DFT results

Task: estimate the r2SCAN+rVV10 result for Ba2Cu2Al (R-3m).
Answer: Cu–Al nearest-neighbor distance 2.51 angstrom and Ba–Cu nearest-neighbor distance 3.07 angstrom

Q: What does r2SCAN give for La6Mg23N (Fm-3m)?
A: The La–N nearest-neighbor distance is 2.63 angstrom and the distance between nearest magnesium atoms is 2.96 angstrom.

Task: estimate the r2SCAN result for Co2Ti13 (P-1).
Answer: Ti–Co nearest-neighbor distance 2.30 angstrom and distance between nearest titanium atoms 2.62 angstrom

Task: estimate the r2SCAN result for Nd2Ta2O7Cl2 (C2/m).
Answer: Ta–O nearest-neighbor distance 1.91 angstrom, Nd–O nearest-neighbor distance 2.41 angstrom and Nd–Cl nearest-neighbor distance 2.87 angstrom

Q: What does r2SCAN give for FePTa4 (P4/mcc)?
A: The distance between nearest iron atoms is 2.47 angstrom, the distance between nearest phosphorus atoms is 2.47 angstrom and the Ta–Fe nearest-neighbor distance is 2.59 angstrom.

Q: What does r2SCAN+U give for PuCm6O12 (R-3)?
A: The Pu–O nearest-neighbor distance is 2.16 angstrom and the closest curium–oxygen separation is 2.28 angstrom.

Q: What does r2SCAN+rVV10 give for CsCmSiS4 (Pnma)?
A: The Si–S nearest-neighbor distance is 2.10 angstrom, the closest curium–sulfur separation is 2.80 angstrom and the Cs–S nearest-neighbor distance is 3.41 angstrom.

Q: What does r2SCAN+rVV10 give for AgCl5Na (C2/c)?
A: The distance between nearest chlorine atoms is 2.04 angstrom, the Ag–Cl nearest-neighbor distance is 2.39 angstrom and the Na–Cl nearest-neighbor distance is 2.70 angstrom.

Q: What does r2SCAN give for Mg8PdAg2 (C2/m)?
A: The Mg–Pd nearest-neighbor distance is 2.68 angstrom and the Mg–Ag nearest-neighbor distance is 2.79 angstrom.

Task: estimate the r2SCAN result for PdS8V4 (P63/mmc).
Answer: V–S nearest-neighbor distance 2.32 angstrom and Pd–S nearest-neighbor distance 2.47 angstrom

Task: estimate the r2SCAN result for F12Rb4TlZn3 (Im-3m).
Answer: Zn–F nearest-neighbor distance 1.93 angstrom, Tl–F nearest-neighbor distance 2.32 angstrom and Rb–F nearest-neighbor distance 3.01 angstrom

Q: What does r2SCAN+rVV10 give for Br5PRb2 (I4mm)?
A: The P–Br nearest-neighbor distance is 2.24 angstrom and the Rb–Br nearest-neighbor distance is 3.57 angstrom.

Task: estimate the r2SCAN+rVV10 result for CsEuZnTe3 (Cmcm).
Answer: Zn–Te nearest-neighbor distance 2.64 angstrom, Eu–Te nearest-neighbor distance 3.13 angstrom and Cs–Te nearest-neighbor distance 3.80 angstrom

Q: What does r2SCAN give for BiInNi6 (P4/mmm)?
A: The Ni–In nearest-neighbor distance is 2.62 angstrom, the distance between nearest nickel atoms is 2.62 angstrom and the Ni–Bi nearest-neighbor distance is 2.64 angstrom.

Q: What does r2SCAN+rVV10 give for C15H14BrCuN3O2 (P-1)?
A: The Cu–Br nearest-neighbor distance is 2.40 angstrom.

Task: estimate the r2SCAN result for HfO12S3Zn (R3c).
Answer: S–O nearest-neighbor distance 1.44 angstrom, Hf–O nearest-neighbor distance 2.05 angstrom and Zn–O nearest-neighbor distance 2.05 angstrom